First-principles data

AgP<sub>15</sub> in P-1, No. 2 by r²SCAN+rVV10 -> hole effective mass m<sub>h</sub>* at 24° to the [11−1] axis 0.45 m_e, hole effective mass m<sub>h</sub>* at 10° to the [011] axis 0.79 m_e, hole effective mass m<sub>h</sub>* at 21° to the [1−11] axis 7.5 m_e
CsAg<sub>2</sub>IBr<sub>2</sub> in P2<sub>1</sub>/m, No. 11 by r²SCAN+rVV10 shifted to the HSE06 gap -> long-wavelength refractive index 1.97, optical dielectric constant 3.90, refractive index n (λ = 589 nm) 2.04, birefringence in the long-wavelength limit 0.058, birefringence at 589 nm 0.080, constringence 18
Li<sub>3</sub>MoCl<sub>6</sub> in P-31c, No. 163 by r²SCAN+SOC -> magnetocrystalline anisotropy constant -0.088 MJ/m³, E<sub>MAE</sub> -0.11 meV per magnetic atom, spin magnetization μ₀M 0.17 T
MgAl<sub>2</sub>Si<sub>6</sub>O<sub>16</sub> in P1, No. 1 by DFT (r2SCAN) -> mean atoms-in-molecules (AIM) basin volume for Mg 5.3 Å^3, mean atoms-in-molecules (AIM) basin volume for Al 3.6 Å^3, mean atoms-in-molecules (AIM) basin volume for Si 2.7 Å^3, mean atoms-in-molecules (AIM) basin volume for O 18.5 Å^3
Sc<sub>4</sub>Pd<sub>2</sub>ZnIn in R-3m, No. 166 by DFT (r2SCAN) -> DOS at E<sub>F</sub> 0.63 per eV per atom
Ca<sub>3</sub>Mg<sub>2</sub>Ga<sub>4</sub> in C2/m, No. 12 by DFT (r2SCAN) -> Ca 3d contribution to N(E<sub>F</sub>) in states per eV per Ca atom 0.35, Ga 4s contribution to N(E<sub>F</sub>) in states per eV per Ga atom 0.024, Ga 4p contribution to N(E<sub>F</sub>) in states per eV per Ga atom 0.50
Sr<sub>2</sub>PdSn<sub>8</sub> in P4/mmm, No. 123 by DFT (r2SCAN) -> average imaginary part of the interband relative permittivity (800–2500 nm) 84
Mg<sub>3</sub>Rh<sub>4</sub>As in I4/mmm, No. 139 by DFT (r2SCAN) -> average imaginary part of the interband relative permittivity (800–2500 nm) 24
Y2Pt4Ga5 in Fmmm by DFT (r2SCAN) -> imaginary part of the interband dielectric function at 0.5 eV 81, imaginary part of the interband dielectric function at 0.75 eV 57, imaginary part of the interband dielectric function at 1 eV 36, imaginary part of the interband dielectric function at 1.25 eV 30, imaginary part of the interband dielectric function at 1.5 eV 25, imaginary part of the interband dielectric function at 2 eV 15
CsScGeSe<sub>3</sub> in P2<sub>1</sub>/m, No. 11 by r²SCAN+rVV10 -> cesium 5p occupation number per atom 6.0, occupied Cs 5p band center relative to the valence band maximum -8.93 eV, scandium 3d occupation number per atom 1.6, germanium 4s occupation number per atom 1.7, occupied Ge 4s band center relative to the valence band maximum -7.50 eV, germanium 4p occupation number per atom 2.2
YPt<sub>2</sub>Zn<sub>4</sub> in P4<sub>2</sub>/mnm, No. 136 by DFT (r2SCAN) -> compression modulus 122 GPa
Y<sub>3</sub>RhIr<sub>2</sub> in Cmmm, No. 65 by DFT (r2SCAN) -> formation enthalpy -0.87 eV/atom
Fe<sub>8</sub>Al<sub>2</sub>Si in C2/m, No. 12 by DFT (r2SCAN) -> stiffness coefficient c<sub>44</sub> 55.7 GPa, stiffness coefficient c<sub>55</sub> 43.3 GPa, stiffness coefficient c<sub>66</sub> 71.0 GPa, stiffness coefficient c<sub>15</sub> -43.1 GPa, stiffness coefficient c<sub>25</sub> 35.7 GPa, stiffness coefficient c<sub>35</sub> -11.1 GPa
ordered LaIn<sub>0.5</sub>Ga<sub>0.5</sub>O<sub>3</sub> in P2<sub>1</sub>/c, No. 14 by DFT (r2SCAN) -> electron effective mass along [010] 0.43 m_e, m<sub>e</sub>* (6° from c*) 0.55 m_e, effective mass m<sub>n</sub>* for electrons 6° away from the a axis 0.60 m_e
MoRu<sub>3</sub> in Pmmn, No. 59 by DFT (r2SCAN) -> molybdenum 4d occupation number per atom 5.1, centroid of the occupied Mo 4d PDOS (E<sub>F</sub> = 0) -2.92 eV, ruthenium 4d occupation number per atom 7.2, centroid of the occupied Ru 4d PDOS (E<sub>F</sub> = 0) -2.93 eV
Sr2CoPtO6 in P21/c by r²SCAN+U -> electronic density of states N(E<sub>F</sub>) with SO coupling 0.46 per eV per atom